1. freestanding Hf0.5Zr0.5O2 membrane with (011) faces and 8 cation layers, derived from the polar oIII polymorph (Pca2_1), polar axis along c, alternating Hf and Zr planes, 3 H2O adsorbed per 37 Å² surface cell on each side: r2SCAN+rVV10 (remark: not checked against measurements; includes the effect of the field from its faces' net charge) excess stress per face along the cell's 5.25 Å edge (positive if tensile) -1.46 N/m, excess stress per face perpendicular to the cell's 5.25 Å edge (positive if tensile) -1.92 N/m, magnitude of the shear excess stress per face along the cell's 5.25 Å edge 0.18 N/m
2. gas-phase dissociative electron attachment e⁻ + TaMeCl2 → TaCl2⁻ + CH3: B2GP-PLYP-D3(BJ)//ωB97X-D3(BJ) (remark: not checked against measurements; a ground state's spin is unsure) thermochemical threshold energy at 0 K 1.46 eV
3. a-InGaZnO4 (low density, 5.24 g/cc), O atom (neighbours Ga at 1.86 Å (which has 3 O), Zn at 1.87 Å (4 O), In at 2.06 Å (6 O); 2.84 Å from the defect) at an O vacancy (charge 0; the missing O was bonded to 1 In, 1 Ga and 1 Zn; nearest metals Ga at 1.4 Å, Zn at 1.8 Å, In at 2.2 Å, Zn at 3.0 Å and In at 3.5 Å): HSE06 on r2SCAN geometries (remark: such values missed their lab check; a learned potential made the glass) quadrupole coupling C_Q of ¹⁷O 5.56 MHz, field-gradient asymmetry η 0.43
4. H2O2 + SnH3(GeH3) → H2O + SnH3(OGeH3) (in water), undissociated solutes at 1 mol L⁻¹ in pure water, no explicit solvent molecules: ωB97M-V/SMD//B3LYP-D4 (remark: checked against only a few measurements) Gibbs energy of reaction at 25 °C -330.3 kJ/mol, electronic energy of reaction -342.3 kJ/mol
5. 180° domain wall on (10-10) in wurtzite-type AlN containing an Al vacancy, IDB* boundary (zigzag), defect carrying charge -3, sheet density of one defect per 93 Å², wall translated with a flat profile: LDA on r2SCAN+rVV10 geometries (remark: not checked against measurements; uncorrected for its images' field, which can attract the wall) barrier for the wall to step through the defect (easier direction) 1.500 eV, barrier for the wall to step through the defect (harder direction) 2.488 eV, highest overall climb for the wall to pass the defect (easier direction) 3.681 eV, highest overall climb for the wall to pass the defect (harder direction) 3.840 eV
6. trisilylamine adsorbed on hydroxylated monoclinic HfO2(-111), with 2.3 terminal OH and 2.3 bridging OH per nm², non-dissociative adsorption, θ = 0.76 nm⁻²: r2SCAN+rVV10 shortest bond from adsorbate N to surface Hf 2.43 Å, shortest bond from adsorbate H to surface Hf 2.09 Å, shortest bond from adsorbate Si to surface O 1.83 Å, largest change in Si-H bond length on adsorption 0.198 Å, largest change in Si-N bond length on adsorption 0.168 Å
7. the gas-phase dissociative ionization e⁻ + P(vinyl)3 → P(vinyl)2⁺ + C2H3 + 2 e⁻: B2GP-PLYP-D3(BJ)//ωB97X-D3(BJ) (remark: not checked against measurements) thermochemical threshold energy at 0 K 10.46 eV
8. gas-phase dissociation MoCl(NCMe)⁺ → MoCl⁺ + MeCN, NCMe: acetonitrile: ωB97M-V//ωB97X-D3(BJ) (remark: not checked against measurements) dissociation energy at 0 K 2.64 eV